clean W(110), surface W atom (bonded to H and 10 W, and to C of the adsorbate; level with the adsorbate-free surface's top heavy atom) beside reacted SiH(NMe2)3 (split into C6H18N3Si (on W) and H (on W)), coverage 0.88 per nm²; RPBE ΔSCF on r2SCAN+rVV10 geometries (remark: its lab check passed, but had no case like this; other products may be lower); core-level W 4f7/2 binding energy (from the Fermi level, calibrated to one measured line): 31.33 eV; core-level W 4f7/2 binding-energy shift (relative to the substrate's own line): -0.06 eV
low-cristobalite SiO2 (101) facet terminated by single silanols at 4.9/nm², W atom (bonded to O and 4 F, and to O of the surface) of intact adsorbed WOF4, coverage 0.61 per nm²; HSE06 ΔSCF on r2SCAN+rVV10 geometries (remark: its lab check passed, but had no case like this; its calibration, in a metal, may not carry over; less sure, as electrons probably drifted into a level that the hole pulls down; functionals disagree widely; less sure for a transition metal in a compound); core-level W 4f7/2 binding energy (from the vacuum level of the adsorbate-free surface, calibrated to one measured line): 44.11 eV